GGA-PBE predicts that VMn (Pm-3m) has a density of states within about 0.2 eV of the Fermi energy of 0.372 states/eV per atom, a Fermi velocity averaged over the Fermi surface of 4.808 10⁵ m/s, a Voigt–Reuss–Hill shear modulus of 116.2 GPa, a Young's modulus (Voigt–Reuss–Hill average) of 300.1 GPa, a second-order elastic constant C<sub>11</sub> of 481.3 GPa and a second-order elastic constant C<sub>12</sub> of 119.8 GPa.

LDA predicts that Sn<sub>2</sub>GeSi (Pmm2, no. 25) (-1% uniaxial strain along [001]) (remark: doubtful) has a density of states within about 0.2 eV of the Fermi energy of 0.080 states/eV per atom.